Computed values

the reaction HCHO* → HCO* + H* on Ru(0001) precovered with 1.3 PhEt per nm², 1.59 nm² cell, PhEt: ethylbenzene by harmonic transition-state theory on r²SCAN+rVV10//rev-vdW-DF2 (remark: the same calculation in rev-vdW-DF2 missed its lab check on clean surfaces' barriers; any barrier to entering the layer is left out) -> log10 γ (reaction probability per gas-phase collision with the surface, no blocking by the layer, 300 °C) 0.0